First-principles data

| Formula | Space group | Method | Energy of formation [eV/atom] |
|---|---|---|---|
| Cr₃TlO₈ | P3̄ | r2SCAN+U | -1.76 |